First-principles data

1. Pd2Ni2TiZrHfAs4 [#6]: DFT-r2SCAN formation energy -0.83 eV/atom
2. AgAu2SiTe4 [I-42m]: r²SCAN+rVV10 volume 29.4 Å³ per atom
3. Ir3RhV2 [#65]: DFT-r2SCAN ρ × λ (worst axis) 13.6 ×10⁻¹⁶ Ω m², current spin polarization 9 %
4. Ca(BH4)2 (calcium tetrahydroborate) [#84]: DFT-HSE06 calculated minimum direct band gap 6.75 eV, bandgap calculated with spin–orbit coupling (SOC) 6.57 eV
5. manganese metagermanate ilmenite: r²SCAN+U O 2p orbital occupancy per atom 5.1, centroid of the occupied O 2p PDOS (E_VBM = 0) -3.82 eV
6. EuSrTe2 [#166]: r²SCAN+rVV10 Eu 5d orbital occupancy per atom 1.4, Eu 4f orbital occupancy per atom 7.0, occupied Eu 4f band center relative to the Fermi level -0.19 eV, Te 5s orbital occupancy per atom 1.7, occupied Te 5s band center relative to the Fermi level -11.54 eV, Te 5p orbital occupancy per atom 5.0
7. Co21Ge2B6 [#225]: DFT-r2SCAN μ_0M_s 1.03 T, spin polarization at the Fermi level -48 % [measured: saturation moment per atom 0.406 μB (Cr23C6 type)]
8. ScCoAs2 [P4/nmm]: DFT-r2SCAN CIELAB lightness L* 80, a* coordinate in CIELAB color space 1, colour coordinate b* 6, C* value in CIELAB color space 6
9. Be2PtNb2 [#127]: DFT-r2SCAN D(EF) 0.44 per eV per atom
10. TiBa2Si2O8 [#100]: GW (G₀W₀@r²SCAN) calculated minimum direct band gap 7.14 eV, QP weight at the VBM 0.78, quasiparticle residue at the bottom of the conduction band 0.76, bandgap calculated with spin–orbit coupling (SOC) 7.07 eV, calculated Eg^dir (with SOC) 7.13 eV
11. HgSnBi2 [Pmmn]: r²SCAN+rVV10 volume 29.1 Å³ per atom
12. BiSr4O7 [#4]: DFT-r2SCAN single-crystal elastic constant C46 8.6 GPa
13. Cu2Y4S [#12]: DFT-r2SCAN volume 23.7 Å³ per atom
14. Cu2Pt7Ni3 [#69]: DFT-r2SCAN formation energy -0.12 eV/atom
15. Pd4Cu3Sn [P4/mmm]: DFT-r2SCAN N_4d(EF) of Pd in states/(eV·Pd atom) 0.20, N_3d(EF) of Cu in states/(eV·Cu atom) 0.11, N_5s(EF) of Sn in states/(eV·Sn atom) 0.062, N_5p(EF) of Sn in states/(eV·Sn atom) 0.42
16. Al7Ag2Y2Ca [#166]: DFT-r2SCAN (remark: metallic, and in good metals electrons carry most of the heat) ratio of bulk to shear moduli (K/G) 1.45, longitudinal sound velocity 6.06 km s⁻¹, transverse wave speed cT 3.64 km s⁻¹, mean sound velocity vm 4.02 km s⁻¹, ΘD 444 K, theoretical minimum κL 1.0 W m⁻¹ K⁻¹